Relaxed structures from a DFT study of interstitial H near the interface of Al2O3 on Al0.25Ga0.75N(0001)

They can include metastable forms and reference structures, such as a clean host or a free molecule. Learned potentials proposed many of the starting structures, and made any amorphous part.

A periodic cell (Al71Ga56H5N75O79, net moment 1 μB), relaxed in r2SCAN:
286
Lattice="11.4785 0 0 -0.4415 11.47 0 -0.3357 -0.4538 23.5157" pbc="T T T"
N 3.486 0.892 0.005
N 5.574 3.192 0.024
N 8.718 2.402 0.149
N 2.525 4.004 0.121
N 10.945 4.799 0.113
N 7.841 5.5 0.063
N 0.791 10.094 0.052
N 0.352 1.687 0.197
N 4.707 6.297 0.201
N 6.92 8.594 0.175
N 3.943 9.333 0.246
N 6.531 0.169 0.302
N 1.731 7.086 0.277
N 10.036 7.848 0.324
N 9.106 10.926 0.328
Al 5.172 1.47 0.702
Ga 2.179 2.182 0.724
Ga 10.47 3.01 0.748
Ga 7.346 3.726 0.683
Ga 2.556 10.628 0.741
Ga 4.318 4.471 0.764
Ga 1.216 5.258 0.804
Ga 9.567 6.004 0.808
Ga 6.536 6.768 0.777
Al 3.482 7.58 0.843
Ga 0.35 8.357 0.848
Al 5.664 9.839 0.843
Ga 10.949 11.344 0.804
Al 8.274 0.724 0.88
Ga 8.662 9.096 0.897
N 5.172 1.433 2.635
N 2.153 2.167 2.702
N 10.509 2.972 2.703
N 7.396 3.734 2.684
N 4.308 4.501 2.724
N 6.518 6.8 2.733
N 3.391 7.567 2.731
N 5.672 9.88 2.724
N 2.521 10.667 2.695
N 10.936 11.377 2.748
N 8.222 0.686 2.76
N 1.234 5.307 2.757
N 9.607 6.017 2.763
N 0.386 8.308 2.79
N 8.722 9.094 2.814
Al 6.473 0.185 3.338
Al 3.454 0.924 3.331
Ga 5.636 3.21 3.314
Ga 2.543 3.976 3.341
Ga 4.746 6.292 3.35
Ga 3.864 9.378 3.339
Ga 0.362 1.701 3.351
Ga 8.726 2.476 3.35
Ga 10.944 4.749 3.377
Ga 7.828 5.506 3.356
Al 1.677 7.049 3.373
Ga 10.064 7.809 3.38
Ga 6.951 8.578 3.401
Ga 0.793 10.118 3.391
Ga 9.15 10.898 3.39
H 4.314 11.209 4.155
N 6.534 0.189 5.261
N 3.387 0.915 5.275
N 0.304 1.728 5.312
N 8.781 2.483 5.312
N 5.641 3.219 5.276
N 2.538 3.985 5.296
N 10.923 4.71 5.34
N 7.807 5.548 5.311
N 4.792 6.317 5.309
N 1.659 7.039 5.272
N 10.031 7.843 5.333
N 3.832 9.377 5.312
N 0.822 10.131 5.34
N 9.171 10.842 5.345
N 6.986 8.565 5.355
Ga 8.298 0.689 5.932
Ga 5.173 1.442 5.914
Al 10.499 2.965 5.947
Ga 7.412 3.738 5.916
Ga 4.315 4.51 5.889
Ga 1.216 5.261 5.949
Ga 9.602 6.03 5.919
Al 6.527 6.809 5.908
Ga 3.423 7.574 5.919
Ga 0.343 8.331 5.936
Al 8.732 9.09 5.929
Ga 5.633 9.868 5.922
Al 2.543 10.635 5.933
Ga 11.387 -0.077 5.959
Ga 2.081 2.208 5.952
N 4.269 4.5 7.832
N 6.532 6.812 7.797
N 8.752 9.103 7.827
N 2.565 10.611 7.831
N -0.058 -0.046 7.92
N 8.288 0.711 7.891
N 5.159 1.452 7.861
N 2.054 2.236 7.93
N 10.496 2.909 7.86
N 7.438 3.704 7.871
N 1.25 5.231 7.927
N 9.617 6.017 7.863
N 3.431 7.625 7.872
N 0.347 8.321 7.886
N 5.584 9.879 7.869
Ga 5.628 3.243 8.443
Ga 4.758 6.303 8.415
Ga 6.963 8.621 8.443
Ga 6.503 0.197 8.504
Ga 3.392 0.928 8.513
Al 0.327 1.694 8.546
Al 8.749 2.455 8.467
Al 2.572 3.977 8.482
Ga 10.906 4.724 8.506
Ga 7.84 5.528 8.468
Ga 1.676 7.057 8.509
Ga 10.057 7.797 8.507
Al 3.854 9.381 8.474
Ga 0.805 10.099 8.539
Ga 9.195 10.888 8.503
N 4.768 6.284 10.335
N 8.777 2.471 10.352
N 5.604 3.277 10.38
N 2.654 3.986 10.392
N 7.812 5.541 10.418
N 6.939 8.701 10.377
N 3.855 9.419 10.371
N 9.214 10.888 10.45
N 6.46 0.21 10.467
N 3.367 0.896 10.485
N 0.302 1.687 10.496
N 10.876 4.701 10.479
N 1.692 7.035 10.483
N 10.062 7.764 10.455
N 0.85 10.05 10.505
Ga 7.406 3.72 10.92
Ga 1.235 5.206 10.891
Ga 5.123 1.519 11.032
Al 10.458 2.935 11.049
Al 4.383 4.568 10.988
Ga 6.504 6.868 10.961
Ga 3.495 7.602 10.976
Ga 8.747 9.111 11.003
Al 5.596 9.911 10.991
Ga 8.279 0.688 11.068
Ga 2.084 2.235 11.067
Ga 0.339 8.262 11.147
Al 2.553 10.605 11.115
Ga -0.061 -0.178 11.188
Ga 9.54 6.014 11.174
H 8.31 0.693 12.602
O 4.744 4.77 12.748
O 1.167 4.998 12.721
O 6.601 7.341 12.728
O 5.342 9.905 12.732
O 7.339 3.372 12.754
O 3.874 7.48 12.78
O 9.069 8.963 12.825
O 4.735 2.032 12.852
O 10.409 2.981 12.874
O 2.594 10.79 12.912
O 1.871 2.431 12.989
O 9.007 6.109 13.007
O 0.235 7.881 13.049
O -0.244 10.732 12.991
Al 5.693 3.396 13.627
Al 8.16 7.647 13.559
Al 8.764 2.853 13.75
Al 0.515 3.571 13.671
Al 5.324 8.29 13.698
Al 3.988 6.033 13.804
Al 0.838 6.38 13.785
Al 4.173 10.733 13.832
Al 10.575 9.196 13.95
Al 3.318 2.178 13.989
Al 1.142 11.165 14.189
O 8.688 1.283 14.624
O -0.361 5.353 14.597
O 2.406 6.176 14.656
O 5.544 0.404 14.817
O 4.143 3.555 14.841
Al 9.336 5.704 14.796
O 6.967 8.562 14.756
O 5.104 6.773 14.919
O 4.245 9.305 14.867
O 3.093 0.704 15.002
O 9.604 7.602 14.987
O 0.437 0.81 15.057
O 6.684 2.917 15.088
O 9.03 3.952 15.057
O 0.752 9.658 15.122
O 9.476 10.196 15.12
Al 10.166 0.45 15.26
Al 7.043 1.091 15.438
O 0.866 3.36 15.404
O 7.526 5.853 15.521
Al 8.002 9.548 15.847
Al 6.511 7.235 16.012
Al 7.499 4.141 16.183
Al -0.113 4.746 16.332
Al 4.508 0.763 16.356
Al 2.354 6.36 16.425
O 7.265 11.016 16.413
Al 0.554 1.934 16.553
Al 4.349 3.875 16.585
Al 4.03 9.036 16.558
O 2.514 8.109 16.735
O 10.309 1.285 16.783
O 9.748 5.695 16.817
Al 0.99 9.124 16.774
O 0.737 6.152 16.879
Al 9.651 7.478 16.906
O 6.147 1.347 17.04
O 7.988 8.171 16.981
O 3.814 2.28 17.13
O 5.93 4.433 17.228
O 5.311 7.952 17.221
O 3.266 5.125 17.291
O 10.807 8.786 17.298
O 3.949 10.668 17.296
O -0.208 3.415 17.55
O 8.486 3.708 17.668
Al 7.158 0.298 17.936
O 1.51 1.328 17.99
Al 9.608 2.39 17.952
O 1.568 9.816 18.363
Al 9.077 5.254 18.556
O 8.482 1.116 18.654
Al 3.266 2.243 18.812
O 9.724 7.125 18.863
Al 5.064 7.587 18.943
Al 10.269 9.211 18.973
Al 1.515 -0.077 19.099
Al 5.887 4.553 19.051
O 5.895 10.713 19.089
O 2.101 3.599 19.207
Al 2.92 5.228 19.243
O 8.673 10.026 19.2
Al 4.079 10.577 19.214
O -0.638 10.926 19.179
Al 0.274 3.369 19.335
O 4.644 5.924 19.304
O 3.74 8.736 19.261
O 1.683 6.569 19.357
O 3.396 0.535 19.469
O 10.555 2.066 19.482
O 4.786 3.197 19.525
O 10.64 4.849 19.494
Al 1.942 8.373 19.523
Al 9.841 0.396 19.563
O 7.525 5.131 19.571
Al -0.184 6.58 19.692
Al 7.102 9.608 19.718
O 6.495 8.013 19.8
O 0.115 8.436 19.951
O 1.575 -0.338 21.015
O 6.705 1.996 21.213
O 0.54 3.53 21.218
O 3.035 5.044 21.174
O 3.977 10.535 21.187
O 9.285 0.529 21.289
O 2.042 8.593 21.343
O 3.396 2.211 21.422
Al 5.219 2.858 21.412
O 5.787 4.684 21.415
Al 3.174 0.383 21.542
O 8.926 3.769 21.468
Al 7.584 5.05 21.509
O 10.814 6.292 21.457
O 7.223 9.68 21.491
O 8.014 6.844 21.599
O 4.816 7.561 21.59
O 10.008 9.199 21.613
Al 0.463 9.521 21.62
Al 10.585 4.468 21.711
Al 6.619 7.992 21.747
Al 8.324 2.039 21.766
Al 2.231 3.56 21.755
Al 4.461 5.816 21.848
Al 3.664 8.925 21.897
Al 9.622 7.462 22.012
Al 8.735 10.397 22.025
H 0.013 1.211 22.691
H 6.23 -0.305 22.791
H 1.36 6.653 22.771

A periodic cell (Al71Ga56H5N75O79, charge +1), relaxed in r2SCAN:
286
Lattice="11.4785 0 0 -0.4415 11.47 0 -0.3357 -0.4538 23.5157" pbc="T T T"
N 3.486 0.893 0.011
N 5.576 3.188 0.033
N 8.717 2.405 0.143
N 2.526 4.011 0.108
N 10.943 4.801 0.103
N 7.839 5.502 0.063
N 0.793 10.094 0.051
N 0.345 1.687 0.181
N 4.708 6.296 0.196
N 6.916 8.599 0.183
N 3.944 9.332 0.245
N 6.534 0.168 0.306
N 1.73 7.087 0.27
N 10.034 7.849 0.322
N 9.109 10.926 0.324
Al 5.178 1.468 0.694
Ga 2.168 2.193 0.677
Ga 10.467 3.015 0.731
Ga 7.346 3.728 0.671
Ga 4.319 4.471 0.748
Ga 2.556 10.619 0.727
Ga 1.212 5.261 0.785
Ga 9.566 6.005 0.796
Ga 6.535 6.769 0.769
Al 3.482 7.577 0.83
Ga 0.347 8.356 0.838
Al 5.66 9.842 0.849
Ga 10.95 11.342 0.789
Al 8.28 0.726 0.867
Ga 8.661 9.097 0.889
N 5.167 1.404 2.65
N 2.13 2.189 2.672
N 10.508 2.974 2.695
N 7.394 3.733 2.68
N 4.31 4.497 2.718
N 1.233 5.309 2.748
N 6.517 6.805 2.731
N 3.39 7.563 2.724
N 5.649 9.902 2.744
N 2.539 10.671 2.7
N 10.942 11.375 2.741
N 8.234 0.69 2.751
N 9.608 6.017 2.756
N 0.387 8.31 2.786
N 8.716 9.095 2.811
Al 3.419 0.956 3.197
Al 6.502 0.194 3.32
Ga 0.352 1.701 3.325
Ga 8.729 2.482 3.339
Ga 5.637 3.206 3.296
Ga 2.543 3.988 3.313
Ga 7.828 5.51 3.344
Ga 4.749 6.29 3.337
Ga 3.858 9.361 3.324
Ga 10.944 4.751 3.365
Al 1.674 7.048 3.361
Ga 10.06 7.809 3.368
Ga 6.944 8.586 3.394
Ga 0.796 10.115 3.378
Ga 9.155 10.894 3.377
H 4.223 0.095 4.933
N 6.506 0.194 5.236
N 3.501 0.798 5.18
N 0.328 1.709 5.3
N 8.786 2.475 5.305
N 5.66 3.249 5.265
N 2.559 3.96 5.28
N 10.932 4.7 5.332
N 7.814 5.556 5.303
N 4.793 6.322 5.3
N 1.664 7.032 5.265
N 10.024 7.835 5.324
N 3.821 9.4 5.295
N 0.793 10.111 5.334
N 9.165 10.84 5.335
N 6.979 8.571 5.35
Ga 8.292 0.68 5.921
Al 10.499 2.959 5.942
Ga 7.438 3.756 5.913
Ga 4.329 4.525 5.89
Ga 1.218 5.26 5.945
Ga 9.606 6.025 5.915
Al 6.53 6.813 5.904
Ga 3.428 7.574 5.911
Ga 0.325 8.304 5.934
Al 8.728 9.085 5.925
Ga 5.632 9.867 5.922
Ga 11.371 -0.094 5.964
Ga 5.288 1.52 5.966
Ga 2.021 2.269 5.984
Al 2.473 10.534 5.985
N 4.275 4.498 7.827
N 6.536 6.81 7.791
N 8.754 9.098 7.821
N 2.556 10.601 7.845
N -0.059 -0.053 7.917
N 8.285 0.707 7.879
N 5.166 1.457 7.872
N 2.07 2.22 7.912
N 10.506 2.899 7.851
N 7.445 3.702 7.865
N 1.258 5.22 7.917
N 9.622 6.009 7.857
N 3.433 7.626 7.862
N 0.347 8.311 7.881
N 5.582 9.88 7.864
Ga 4.763 6.306 8.417
Ga 6.965 8.618 8.445
Ga 6.512 0.188 8.519
Ga 3.404 0.915 8.526
Al 8.753 2.449 8.466
Ga 5.639 3.257 8.461
Al 2.584 3.979 8.488
Ga 10.909 4.719 8.507
Ga 7.845 5.528 8.471
Ga 1.68 7.051 8.509
Ga 10.055 7.79 8.51
Al 3.861 9.372 8.485
Ga 9.191 10.881 8.505
Al 0.324 1.681 8.554
Ga 0.789 10.085 8.56
N 8.782 2.466 10.347
N 4.77 6.281 10.332
N 5.609 3.276 10.384
N 2.658 3.978 10.388
N 7.816 5.538 10.416
N 6.94 8.699 10.374
N 3.857 9.415 10.373
N 9.216 10.884 10.447
N 6.462 0.207 10.47
N 3.37 0.892 10.481
N 0.309 1.682 10.492
N 10.88 4.696 10.474
N 1.696 7.03 10.477
N 10.063 7.759 10.452
N 0.849 10.044 10.51
Ga 7.414 3.718 10.927
Ga 1.238 5.202 10.894
Ga 5.128 1.518 11.042
Al 4.387 4.567 10.995
Ga 6.506 6.865 10.965
Ga 3.496 7.597 10.983
Ga 8.749 9.107 11.008
Al 5.599 9.907 11
Ga 8.284 0.685 11.074
Ga 2.087 2.231 11.08
Al 10.462 2.932 11.051
Al 2.554 10.598 11.121
Ga -0.062 -0.184 11.198
Ga 9.543 6.011 11.179
Ga 0.339 8.253 11.154
H 8.317 0.682 12.606
O 4.752 4.771 12.748
O 1.175 4.997 12.72
O 6.604 7.344 12.727
O 5.341 9.908 12.735
O 4.732 2.032 12.85
O 7.343 3.363 12.753
O 3.877 7.478 12.78
O 9.073 8.959 12.825
O 10.411 2.979 12.872
O 2.594 10.787 12.91
O 1.871 2.431 12.989
O 9.009 6.105 13.005
O 0.24 7.876 13.047
O -0.244 10.73 12.993
Al 5.696 3.393 13.631
Al 8.163 7.644 13.563
Al 0.512 3.579 13.678
Al 5.327 8.292 13.704
Al 8.766 2.85 13.755
Al 3.995 6.032 13.808
Al 0.845 6.377 13.789
Al 4.171 10.737 13.838
Al 3.317 2.177 13.994
Al 10.577 9.19 13.959
Al 1.144 11.161 14.193
O 8.693 1.279 14.623
O -0.355 5.34 14.589
O 2.412 6.173 14.657
O 5.55 0.406 14.816
O 4.146 3.555 14.838
Al 9.342 5.7 14.797
O 6.971 8.562 14.756
O 5.109 6.774 14.92
O 4.246 9.306 14.868
O 3.101 0.695 14.996
O 9.615 7.599 14.982
O 0.442 0.805 15.064
O 6.691 2.917 15.086
O 9.036 3.95 15.059
O 0.752 9.649 15.119
O 9.477 10.193 15.122
Al 10.17 0.447 15.265
Al 7.049 1.09 15.44
O 0.874 3.357 15.406
O 7.532 5.854 15.515
Al 8.003 9.55 15.85
Al 6.517 7.234 16.014
Al 7.503 4.143 16.181
Al -0.108 4.746 16.333
Al 4.516 0.763 16.356
Al 2.359 6.362 16.425
O 7.268 11.018 16.417
Al 0.557 1.934 16.556
Al 4.35 3.876 16.583
Al 4.035 9.037 16.559
O 2.52 8.109 16.739
O 10.313 1.287 16.785
O 9.753 5.694 16.815
Al 0.994 9.12 16.773
O 0.737 6.159 16.867
Al 9.657 7.477 16.904
O 6.15 1.351 17.04
O 7.994 8.169 16.979
O 3.814 2.279 17.122
O 5.931 4.437 17.221
O 5.316 7.953 17.222
O 3.265 5.122 17.294
O 10.81 8.786 17.297
O 3.953 10.67 17.298
O -0.204 3.418 17.553
O 8.487 3.71 17.669
Al 7.159 0.302 17.939
O 1.518 1.335 17.997
Al 9.608 2.392 17.954
O 1.571 9.816 18.362
Al 9.078 5.255 18.555
O 8.483 1.119 18.658
Al 3.257 2.239 18.799
O 9.727 7.122 18.861
Al 5.068 7.588 18.942
Al 5.888 4.554 19.041
Al 10.273 9.215 18.969
Al 1.518 -0.078 19.099
O 5.898 10.714 19.091
O 2.103 3.599 19.217
Al 2.922 5.23 19.238
O 8.678 10.027 19.208
Al 4.083 10.578 19.212
O -0.635 10.929 19.177
Al 0.275 3.367 19.335
O 4.647 5.925 19.306
O 3.744 8.737 19.267
O 1.682 6.57 19.352
O 3.398 0.535 19.474
O 10.556 2.067 19.482
O 4.785 3.197 19.519
O 10.638 4.846 19.506
Al 1.945 8.373 19.519
Al 9.844 0.397 19.561
O 7.523 5.134 19.569
Al -0.182 6.582 19.691
Al 7.103 9.609 19.718
O 6.496 8.014 19.804
O 0.116 8.439 19.951
O 1.577 -0.338 21.017
O 6.7 1.986 21.215
O 0.537 3.524 21.219
O 3.033 5.051 21.17
O 3.982 10.537 21.192
O 9.289 0.531 21.29
O 2.043 8.591 21.343
O 3.401 2.211 21.428
Al 5.218 2.856 21.393
O 5.786 4.678 21.418
Al 3.18 0.383 21.53
O 8.92 3.769 21.466
Al 7.581 5.051 21.499
O 10.817 6.297 21.458
O 7.223 9.682 21.493
O 8.012 6.845 21.603
O 4.819 7.562 21.595
O 10.011 9.2 21.617
Al 0.464 9.519 21.611
Al 2.232 3.564 21.734
Al 10.581 4.47 21.691
Al 6.619 7.996 21.746
Al 8.323 2.039 21.755
Al 4.463 5.816 21.838
Al 3.667 8.925 21.89
Al 9.622 7.463 22.007
Al 8.737 10.397 22.017
H -0.008 1.208 22.674
H 6.232 -0.312 22.795
H 1.358 6.656 22.764

A periodic cell (Al71Ga56H5N75O79, charge +1), relaxed in HSE06:
286
Lattice="11.4785 0 0 -0.4415 11.47 0 -0.3357 -0.4538 23.5157" pbc="T T T"
N 8.735 2.386 0.145
N 2.511 3.997 0.094
N 10.936 4.788 0.111
N 7.843 5.508 0.053
N 0.793 10.09 0.061
N 0.362 1.679 0.209
N 4.704 6.309 0.184
N 6.921 8.583 0.188
N 6.547 0.131 0.305
N 1.729 7.079 0.283
N 10.035 7.846 0.321
N 3.945 9.335 0.25
N 9.114 10.922 0.33
N 5.594 3.159 0.539
Al 5.154 1.346 0.719
Ga 2.184 2.177 0.732
Ga 7.448 3.743 0.677
Ga 4.243 4.537 0.749
Ga 10.486 2.997 0.761
Ga 1.202 5.255 0.805
Ga 9.573 6.01 0.812
Ga 6.535 6.763 0.787
Al 3.477 7.587 0.849
Ga 2.551 10.616 0.758
Ga 10.953 11.336 0.815
Al 8.283 0.71 0.892
Ga 0.348 8.352 0.853
Ga 8.665 9.093 0.903
Al 5.667 9.815 0.872
Ga 5.623 3.166 2.561
N 5.15 1.298 2.681
N 2.16 2.167 2.706
N 10.514 2.963 2.714
N 7.451 3.735 2.715
N 4.271 4.524 2.741
N 6.517 6.785 2.743
N 3.396 7.559 2.736
N 2.539 10.662 2.721
N 8.234 0.681 2.77
N 1.231 5.295 2.759
N 9.605 6.013 2.767
N 0.388 8.302 2.793
N 8.721 9.087 2.819
N 5.661 9.875 2.757
N 10.944 11.368 2.757
Al 6.506 0.161 3.366
Al 3.43 0.915 3.36
Ga 0.366 1.693 3.363
Ga 8.74 2.464 3.387
Ga 2.537 3.972 3.371
Ga 10.941 4.744 3.388
Ga 7.83 5.505 3.388
Ga 4.749 6.289 3.377
Al 1.677 7.04 3.377
Ga 10.066 7.804 3.389
Ga 6.953 8.568 3.415
Ga 3.862 9.364 3.353
Ga 0.801 10.108 3.403
Ga 9.161 10.885 3.402
H 5.735 3.29 4.528
N 6.526 0.176 5.262
N 3.405 0.897 5.274
N 0.319 1.72 5.32
N 8.79 2.473 5.341
N 2.543 3.976 5.319
N 10.925 4.705 5.348
N 7.816 5.546 5.338
N 4.795 6.319 5.33
N 1.665 7.033 5.277
N 10.037 7.84 5.338
N 3.84 9.39 5.304
N 0.825 10.126 5.347
N 6.991 8.557 5.364
N 9.172 10.839 5.353
N 5.659 3.229 5.529
Ga 9.615 6.035 5.937
Al 6.533 6.807 5.934
Ga 3.424 7.591 5.927
Ga 0.349 8.328 5.943
Al 8.737 9.085 5.941
Ga 5.635 9.859 5.928
Al 2.547 10.627 5.937
Ga 11.391 -0.083 5.971
Ga 8.291 0.675 5.95
Ga 5.168 1.381 5.951
Ga 2.097 2.191 5.968
Al 10.517 2.955 5.964
Ga 7.487 3.754 6.003
Ga 4.28 4.549 5.955
Ga 1.216 5.257 5.964
N 6.538 6.809 7.816
N 8.757 9.101 7.835
N 2.57 10.609 7.834
N -0.053 -0.049 7.926
N 8.29 0.707 7.902
N 5.164 1.441 7.886
N 2.064 2.229 7.939
N 10.508 2.906 7.872
N 7.459 3.707 7.928
N 4.267 4.506 7.876
N 1.254 5.229 7.936
N 9.625 6.016 7.875
N 3.435 7.626 7.876
N 0.354 8.317 7.889
N 5.59 9.876 7.872
Ga 4.762 6.312 8.438
Ga 6.511 0.188 8.524
Ga 3.396 0.92 8.53
Al 8.765 2.444 8.491
Ga 5.633 3.238 8.463
Al 2.569 3.973 8.504
Ga 10.912 4.722 8.518
Ga 7.852 5.538 8.498
Ga 1.682 7.057 8.517
Ga 10.065 7.799 8.514
Ga 6.968 8.621 8.453
Al 3.86 9.381 8.478
Ga 0.812 10.095 8.543
Ga 9.202 10.886 8.512
Al 0.336 1.688 8.556
N 4.773 6.288 10.35
N 8.788 2.468 10.366
N 5.611 3.273 10.391
N 2.655 3.982 10.407
N 7.818 5.546 10.436
N 6.944 8.701 10.384
N 3.858 9.416 10.371
N 6.47 0.206 10.479
N 3.373 0.893 10.492
N 0.311 1.682 10.503
N 10.881 4.703 10.486
N 1.698 7.032 10.488
N 10.068 7.766 10.458
N 0.853 10.047 10.504
N 9.221 10.885 10.456
Ga 7.416 3.721 10.921
Ga 1.239 5.205 10.9
Ga 5.132 1.513 11.032
Al 4.389 4.567 10.991
Ga 6.507 6.871 10.973
Ga 3.497 7.603 10.983
Ga 8.753 9.11 11.008
Al 5.598 9.909 10.996
Ga 8.291 0.686 11.075
Ga 2.09 2.23 11.072
Al 10.469 2.935 11.051
Ga 0.345 8.261 11.15
Al 2.556 10.6 11.111
Ga -0.055 -0.183 11.19
Ga 9.548 6.02 11.177
H 8.328 0.706 12.613
O 4.756 4.773 12.748
O 1.165 4.994 12.73
O 6.599 7.352 12.735
O 5.328 9.907 12.732
O 4.75 2.023 12.846
O 7.35 3.373 12.752
O 3.875 7.481 12.784
O 9.071 8.963 12.829
O 10.422 2.982 12.875
O 2.585 10.778 12.902
O 1.882 2.427 12.995
O 9.016 6.129 13.006
O 0.244 7.881 13.05
O -0.243 10.729 12.996
Al 5.702 3.392 13.612
Al 8.155 7.654 13.562
Al 8.774 2.856 13.743
Al 0.527 3.561 13.664
Al 5.32 8.3 13.697
Al 4.002 6.038 13.802
Al 0.849 6.382 13.785
Al 4.157 10.739 13.829
Al 3.337 2.159 13.973
Al 10.576 9.19 13.95
Al 1.143 11.147 14.184
O 8.705 1.293 14.626
O -0.353 5.382 14.61
O 2.417 6.173 14.658
O 5.566 0.396 14.803
O 4.151 3.546 14.816
Al 9.35 5.725 14.777
O 6.968 8.575 14.756
O 5.107 6.784 14.922
O 4.239 9.313 14.867
O 3.122 0.668 14.968
O 9.045 3.97 15.04
O 9.613 7.618 14.99
O 0.448 0.799 15.072
O 6.701 2.92 15.075
O 0.753 9.651 15.13
O 9.483 10.197 15.121
Al 10.172 0.445 15.258
Al 7.057 1.096 15.424
O 0.836 3.358 15.402
O 7.549 5.88 15.495
Al 8.01 9.551 15.839
Al 6.518 7.247 15.998
Al 7.526 4.162 16.138
Al 4.534 0.74 16.32
Al -0.121 4.749 16.328
Al 2.357 6.348 16.424
O 7.281 11.023 16.404
Al 0.528 1.938 16.538
Al 4.359 3.866 16.548
Al 4.026 9.03 16.551
O 2.513 8.1 16.745
O 10.305 1.283 16.785
O 9.749 5.705 16.827
Al 0.99 9.115 16.777
O 0.753 6.124 16.903
Al 9.649 7.486 16.897
O 6.148 1.342 17.024
O 3.801 2.26 17.049
O 7.991 8.18 16.978
O 5.938 4.482 17.137
O 5.316 7.963 17.219
O 3.273 5.101 17.287
O 10.812 8.78 17.312
O 3.947 10.668 17.293
O -0.215 3.413 17.553
O 8.478 3.719 17.655
Al 7.16 0.293 17.917
Al 9.598 2.395 17.947
O 1.515 1.322 17.984
O 1.567 9.816 18.368
Al 9.077 5.263 18.546
Al 3.111 2.186 18.648
O 8.467 1.126 18.656
Al 5.896 4.632 18.918
O 9.723 7.129 18.874
Al 5.064 7.617 18.939
Al 10.263 9.201 18.984
Al 1.501 -0.097 19.116
O 5.892 10.727 19.087
O 2.089 3.578 19.205
Al 2.928 5.216 19.214
O 8.671 10.033 19.215
Al 4.071 10.585 19.198
O -0.647 10.924 19.192
O 4.793 3.256 19.349
Al 0.25 3.378 19.337
O 4.653 5.948 19.281
O 3.735 8.748 19.264
O 1.686 6.563 19.365
O 3.389 0.566 19.468
O 10.547 2.062 19.476
O 10.623 4.847 19.503
Al 1.942 8.368 19.526
Al 9.826 0.394 19.557
O 7.502 5.139 19.553
Al -0.186 6.579 19.694
Al 7.095 9.626 19.731
O 6.487 8.033 19.809
O 0.118 8.434 19.961
O 1.588 -0.328 21.016
Al 5.195 2.894 21.048
O 3.053 5.03 21.139
O 0.542 3.533 21.211
O 3.979 10.543 21.174
O 9.249 0.53 21.282
O 6.637 2.013 21.3
O 2.046 8.6 21.345
O 5.757 4.632 21.436
Al 3.2 0.393 21.529
O 3.509 2.248 21.454
O 8.901 3.758 21.462
Al 7.563 5.042 21.498
O 10.802 6.283 21.458
O 7.22 9.682 21.503
O 8 6.836 21.597
O 4.816 7.56 21.592
O 10.008 9.197 21.617
Al 0.47 9.523 21.626
Al 2.245 3.559 21.726
Al 10.572 4.461 21.706
Al 8.296 2.033 21.768
Al 4.46 5.816 21.832
Al 6.616 7.996 21.753
Al 3.668 8.933 21.895
Al 9.613 7.457 22.008
Al 8.736 10.396 22.025
H 0.021 1.204 22.705
H 6.256 -0.358 22.798
H 1.359 6.651 22.78
N 3.142 0.427 23.507
